r²SCAN gives KBiO2 (space group C2/c) a wavenumber of the most intense infrared band of 228 cm⁻¹, an intensity of the strongest IR band of 1092 km/mol, a ΣI_IR of 2348 km/mol and a highest infrared-active longitudinal optical mode frequency of 591 cm⁻¹.
r²SCAN predicts that Sr2LaSbO6 (space group R-3) (at 300 K) has a median mean free path of heat-carrying phonons of 2.0 nm, a median vg of heat-carrying phonons of 2.3 km s⁻¹ and a median phonon lifetime (heat-carrying modes) of 0.91 ps.
r²SCAN predicts that YSc5N6 (space group C2/m) (at 600 K) has a median mean free path of heat-carrying phonons of 26 nm, a median vg of heat-carrying phonons of 5.1 km s⁻¹ and a median phonon lifetime (heat-carrying modes) of 5.2 ps.
HSE06 with spin–orbit coupling predicts that p-type transport in Ca2As (space group #139) has a Seebeck coefficient at 900 K and a carrier concentration of 1e+18 cm⁻³ of -139 μV/K, a Seebeck coefficient at 900 K and a carrier concentration of 1e+19 cm⁻³ of -110 μV/K, a Seebeck coefficient at 900 K and a carrier concentration of 1e+20 cm⁻³ of 164 μV/K and a Seebeck coefficient at 900 K and a carrier concentration of 1e+21 cm⁻³ of 153 μV/K.